At the SevenNet-0 (machine-learned potential) level, monoclinic yttrium indium selenide YInSe₃ in P2₁/m (remark: without LO-TO splitting) shows a highest Γ-point phonon frequency of 230 1/cm.
At the PET-OMat-S (machine-learned potential) level, rhombohedral Mn₂Fe₄Co intermetallic in R3m (remark: without LO-TO splitting) shows a highest Γ-point phonon frequency of 262 1/cm.
According to PET-OMAD-S (machine-learned potential), tetragonal CdZn₂STe₂ in I4̄m2 (remark: without LO-TO splitting) has a highest Γ-point phonon frequency of 256 1/cm.
At the GGA-PBEsol level, BaSn2Te3 in P-1 (remark: without LO-TO splitting) shows a highest Γ-point phonon frequency of 147 1/cm.
According to GGA-PBEsol, tetragonal ruthenium zinc oxide Ru₂ZnO₆ in P4₂/mnm (remark: without LO-TO splitting) has a highest Γ-point phonon frequency of 726 1/cm.
At the PET-OMat-S (machine-learned potential) level, rhombohedral ordered PbS₀.₂₅Se₀.₅Te₀.₂₅ in R3m (remark: without LO-TO splitting) shows a highest Γ-point phonon frequency of 187 1/cm.
According to GGA-PBEsol, rhombohedral Ga₃B₂NP₄ in R3m (remark: without LO-TO splitting) has a highest Γ-point phonon frequency of 726 1/cm.
At the r²SCAN level, monoclinic CrCo₅ intermetallic in C2/m (remark: doubtful; without LO-TO splitting) shows a highest Γ-point phonon frequency of 294 1/cm.
At the GGA-PBEsol level, Mn3ReO6 in P21/c (remark: not the ground state; doubtful; without LO-TO splitting) shows a highest Γ-point phonon frequency of 602 1/cm.
According to rVV10, monoclinic Ta₂CrS₅Se in Cm (remark: without LO-TO splitting) has a highest Γ-point phonon frequency of 378 1/cm.
At the r²SCAN level, monoclinic Au₃Ag₂CuIn₂ intermetallic in Cm (remark: without LO-TO splitting) shows a highest Γ-point phonon frequency of 179 1/cm.
According to GGA-PBEsol, tetragonal Pd₄Ni intermetallic in I4/mmm (remark: without LO-TO splitting) has a highest Γ-point phonon frequency of 246 1/cm.